DFT results

| Compound | Space group | System | Functional | Remark | Result |
|---|---|---|---|---|---|
| PbBiO2Cl | P21/m | Ge substituting for Bi, 1 in 8 | PET-OMat-S (machine-learned potential) | - | ΔE$_{sub}$ 0.68 eV |
| Au$_3$O$_2$ | R$\bar{3}$m, #166 | - | DFT-PBEsol | - | cell volume per atom 16.0 Å³/atom |
| Ca$_6$Mg$_2$O(111) surface | Fm$\bar{3}$m, #225 | 5.8 Å film | HISS | doubtful: it includes the strain energy of another functional's geometry | surface energy γ 0.60 J m-2 |
| MoRu | C2 | (100) surface, 10.5 Å film | vdW-DF-cx | - | density of states within about 0.2 eV of the Fermi energy 1.056 states/eV per atom |